Computed values

RuPdGe₂Si₂ (space group R3̄m, No. 166) by DFT (LDA) → density of states within about 0.2 eV of the Fermi level 0.433 states/eV per atom